1. B2 cobalt aluminide, Pt_{Co} defect, 1 in every 16 substituted: DFT-r2SCAN DOS near EF (about ±0.4 eV) 0.520 states/eV per atom
2. Ba3RuFe2O9 (P-3m1): DFT-HSE06 DOS near EF (about ±0.4 eV) 0.086 states/eV per atom, spin polarization ratio near the Fermi energy 99.26 %, maximum site-projected spin moment 3.946 μ_B
3. BaCa (R-3m): DFT-PBEsol DOS near EF (about ±0.4 eV) 1.464 states/eV per atom
4. RhPdIn2 (P4/mmm): optB88-vdW DOS near EF (about ±0.4 eV) 0.463 states/eV per atom
5. Ti4Cr2C3N3 (P3m1): DFT-HSE06 DOS near EF (about ±0.4 eV) 0.130 states/eV per atom, spin polarization ratio near the Fermi energy -53.24 %, maximum site-projected spin moment 2.548 μ_B
6. ErAuCu4 (F-43m), Hf substituting for Er, 1 in 4: DFT-PBEsol DOS near EF (about ±0.4 eV) 0.993 states/eV per atom, spin polarization ratio near the Fermi energy -54.16 %, cell spin magnetic moment 7.761 μ_B, maximum site-projected spin moment 2.613 μ_B
7. TaW2 (I4/mmm), neutral Ta_{W} defect, cell size N_atoms = 27: DFT-HSE06 DOS near EF (about ±0.4 eV) 0.444 states/eV per atom
8. GaAlNAs (P2221), Se_{As} defect, 1 in every 8 substituted: MS-PBEl DOS near EF (about ±0.4 eV) 0.069 states/eV per atom
9. Ba3Zn4Ga2 (C2/m): DFT-HSE06 DOS near EF (about ±0.4 eV) 0.718 states/eV per atom
10. ScZn2 (P63/mmc): vdW-DF2 DOS near EF (about ±0.4 eV) 0.943 states/eV per atom
11. Nb4InGaC2 (P-6m2), neutral v_{C} defect, cell size N_atoms = 32: DFT-r2SCAN DOS near EF (about ±0.4 eV) 0.465 states/eV per atom
12. Ta4FeP (P4/mcc), Ni_{Fe} defect, 1 in every 4 substituted: r2SCAN+rVV10 DOS near EF (about ±0.4 eV) 0.706 states/eV per atom
13. NbPt12Al3 (P4/mmm): DFT-r2SCAN DOS near EF (about ±0.4 eV) 0.439 states/eV per atom
14. MgNi4Zn (F-43m), Ga_{Zn} defect, 1 in every 4 substituted: DFT-r2SCAN DOS near EF (about ±0.4 eV) 0.915 states/eV per atom
15. TaCo2Ni (P4/mmm): BEEF-vdW DOS near EF (about ±0.4 eV) 0.634 states/eV per atom, spin polarization ratio near the Fermi energy -43.78 %, maximum site-projected spin moment 0.439 μ_B
16. WMoNi2 (P4/mmm), Ta_{W} defect, 1 in every 8 substituted: DFT-PBEsol DOS near EF (about ±0.4 eV) 0.933 states/eV per atom
17. Ca2Ir3RhP4 (C222): DFT (LDA) DOS near EF (about ±0.4 eV) 0.441 states/eV per atom
18. ZrTi2N3 (P-3m1), Bi_{Zr} defect, 1 in every 8 substituted: DFT-HSE06 DOS near EF (about ±0.4 eV) 0.305 states/eV per atom
19. SrZn3Ga2 (P6/mmm): r2SCAN+SOC DOS near EF (about ±0.4 eV) 0.306 states/eV per atom
20. WPt2 (Immm), Na substituting for W, 1 in 9: DFT-HSE06 DOS near EF (about ±0.4 eV) 0.392 states/eV per atom
21. CrIr3 (Pm-3m), Al substituting for Cr, 1 in 8: DFT-HSE06 DOS near EF (about ±0.4 eV) 0.531 states/eV per atom, spin polarization ratio near the Fermi energy 34.73 %, cell spin magnetic moment 9.366 μ_B, maximum site-projected spin moment 3.005 μ_B
22. HfNi4 (I4/m): DFT-PBEsol DOS near EF (about ±0.4 eV) 1.123 states/eV per atom, G_VRH 57.96 GPa, E_VRH 158.6 GPa, C11 276.6 GPa, C12 144.2 GPa, C13 177.5 GPa
23. TiAl3 (I4/mmm), Sc substituting for Al (site 2 of 5), 4.17% Sc: rMS-RPBEl DOS near EF (about ±0.4 eV) 0.464 states/eV per atom
24. NbCoSi (P4/nmm), Ga substituting for Si, 1 in 8: SOGGA DOS near EF (about ±0.4 eV) 0.528 states/eV per atom
25. Nb2Ti3C5 (C2/m), neutral H interstitial, 30-atom cell: DFT (LDA) DOS near EF (about ±0.4 eV) 0.299 states/eV per atom
26. ZrV2Mn (Immm): DFT-r2SCAN DOS near EF (about ±0.4 eV) 1.000 states/eV per atom, G_VRH 38.67 GPa, E_VRH 107.7 GPa, isotropic Poisson ratio (VRH) 0.393, longitudinal wave velocity of the polycrystalline aggregate 5.592 km/s, transverse acoustic velocity vT in polycrystalline form 2.349 km/s
27. A15 Nb3Si (Pm-3n), Bi_{Si} defect, with 12.5% bismuth: DFT-PBEsol DOS near EF (about ±0.4 eV) 1.028 states/eV per atom
28. Ca2IrSn8 (P4/mmm), neutral Ca_{Sn} defect (site 3 of 3), cell size N_atoms = 33: DFT-HSE06 DOS near EF (about ±0.4 eV) 0.349 states/eV per atom
29. CaHfPd6 (P4/mmm): optB88-vdW DOS near EF (about ±0.4 eV) 0.580 states/eV per atom
30. Pt5PdSe12 (C2/m), neutral Pt interstitial, 36-atom cell: DFT (LDA) DOS near EF (about ±0.4 eV) 0.353 states/eV per atom
31. Fe4Pt5Ni (P4/mmm): DFT-r2SCAN DOS near EF (about ±0.4 eV) 0.730 states/eV per atom, spin polarization ratio near the Fermi energy -59.25 %, maximum site-projected spin moment 3.298 μ_B
32. Sc4SnC2Se (P-6m2), neutral Sn_{Se} defect, cell size N_atoms = 32: revTPSS DOS near EF (about ±0.4 eV) 0.298 states/eV per atom